{"formula": "FeS2", "sg": "Pa-3", "case": "on the lattice of RuS2", "xc": "HSE06", "remark": "doubtful", "theoretical lowest direct band-gap energy E_dir [eV]": 2.168}
{"formula": "w-BN", "case": "at 16 GPa", "xc": "PET-OMAD-S (machine-learned potential)", "polycrystalline shear modulus in the Voigt-Reuss-Hill approximation [GPa]": 375.9, "Young's modulus E in the Hill approximation [GPa]": 875.3, "single-crystal elastic constant C11 [GPa]": 967.6, "single-crystal elastic constant C12 [GPa]": 223.4, "single-crystal elastic constant C13 [GPa]": 93.26, "single-crystal elastic constant C33 [GPa]": 1157, "observed": "BN (cubic, F-43m) at ambient pressure: shear modulus 405 GPa (polycrystal, 298 K); BN (phase not stated) at ambient pressure: Young's modulus 33.8 GPa (ceramic, 298 K, perpendicular to grain)"}
{"formula": "AgPt", "sg": "I41/amd, #141", "xc": "PBE+SOC", "N(E) within ~0.2 eV of EF [states/eV per atom]": 0.610, "mean Fermi speed [10⁵ m/s]": 2.819}
{"formula": "B1 SrSe", "xc": "r2SCAN+D3(BJ)", "ΔHf [eV per atom]": -2.41, "observed": "formation enthalpy -385.8 kJ/mol (298 K)"}